Computed values

Within rVV10, neutral antisite tungsten on the molybdenum sublattice (site 2 of 2) in NbWMo2Se8 (Cm) (24-atom cell, from the pure elements) is found to have a formation energy of 0.41 eV.
Within r²SCAN+D3(BJ)-ATM, a rhenium dopant on a tin site in K2NiF4-type barium orthostannate (1 in 5) is found to have a net spin moment of the cell of 3 μB.
Within r²SCAN, zircon-type cerium(IV) silicate(1 0 0) (10.5 Å film) is found to have a surface energy of 0.78 J/m².
Within HSE, TiWPt2Si4 (P2/m) is found to have a calculated band gap of 0.00 eV.
Within SCAN+rVV10, a silicon dopant on a germanium site in Sc3ZnAl3Ge2 (P31m) (1 in 6) (remark: doubtful: it includes the strain energy of another functional's geometry) is found to have a substitution energy of 0.14 eV.
Within HSE12, TiRh5Zn2 (I4/mmm) is found to have a density of states within about 0.2 eV of the Fermi level of 0.315 states/eV per atom.
TiWCoPt (Pmmm) was studied in MACE-MPA-0 (machine-learned potential), where its volume equals 14.3 Å³ per atom.
A magnesium dopant on a silicon site in α-quartz silicon dioxide (P3221) (1 in 9) was studied in HSE, where its calculated widest gap near the Fermi level equals 4.276 eV, its calculated gap between filled and empty levels equals 2.096 eV, its net spin moment of the cell equals 2 μB and its largest spin moment on one atom equals 0.430 μB. Measurements on undoped SiO2 (quartz, P3121) find a band gap of 9.0 eV (approximate).
MgSc4Al5(1 0 1) (P4/mmm) (12.5 Å film) was studied in r²SCAN, where its surface energy equals 1.45 J/m².
Within r²SCAN+rVV10, a neutral Zn vacancy (site 4 of 5) in Hg3Zn5SSe7 (Pm) (32-atom cell, from the pure elements) is found to have a formation energy of 3.28 eV.
A neutral Al-on-Nb antisite (site 4 of 5) in TiNb12Al3 (Pmmm) (32-atom cell, from the pure elements) was studied in GGA-PBEsol, where its formation energy equals -0.11 eV.
A silver dopant on a lead site in pyrite-type lead(IV) oxide (1 in 8) was studied in mBEEF, where its calculated gap between filled and empty levels equals 0.000 eV.
Within LDA, an iodine dopant on a sulfur site (site 6 of 7) in Ta3WS7Se (Cm) (1 in 21) is found to have a density of states within about 0.4 eV of the Fermi level of 0.497 states/eV per atom.
SrO3 (Aea2) was studied in r²SCAN, where its elastic Debye temperature equals 307.7 K.
Neutral antisite manganese on the sulfur sublattice in BaMnS2O8 (P321) (36-atom cell) was studied in HSE, where its calculated widest gap near the Fermi level equals 2.193 eV, its calculated gap between filled and empty levels equals 0.671 eV, its net spin moment of the cell equals 16 μB and its largest spin moment on one atom equals 4.473 μB.
Within r²SCAN, Nb2WCN2 (P-6m2) is found to have a density of states within about 0.4 eV of the Fermi level of 0.228 states/eV per atom.
Within HSE, Hf5ScAu8 (Amm2) is found to have a calculated band gap of 0.00 eV.
Within HSE, the (110) surface of Po (Pm-3m) (11.7 Å film) is found to have a work function of 4.54 eV.
BaCuBiAs(1 0 0) (P4/nmm) (8.7 Å film) was studied in r²SCAN, where its calculated band gap equals 0.00 eV.
Within r²SCAN, a neutral Cu interstitial in FrAgF5 (C2/m) (28-atom cell) is found to have a largest shift of a host atom of 0.773 Å.
Within r²SCAN, neutral antisite aluminum on the arsenic sublattice (site 2 of 6) in InGaAl4As6 (P3m1) (48-atom cell, from the pure elements) (remark: doubtful) is found to have a formation energy of 3.80 eV.
The (100) surface of Ta4Co5 (I4/mmm) (4.0 Å film) was studied in HSE (remark: doubtful: it includes the strain energy of another functional's geometry), where its surface energy equals 1.90 J/m².
Within HSE, Rh2AgSn4 (R-3m) is found to have a density of states within about 0.4 eV of the Fermi level of 0.331 states/eV per atom.
An iridium dopant on a tungsten site in triclinic copper(II) tungstate (P-1) (1 in 4) was studied in HSE (remark: not the ground state; doubtful), where its calculated widest gap near the Fermi level equals 1.763 eV, its calculated gap between filled and empty levels equals 1.763 eV, its net spin moment of the cell equals 3 μB and its largest spin moment on one atom equals 0.775 μB. In the lab, undoped CuWO4 (P-1) shows a band gap of 2.3 eV.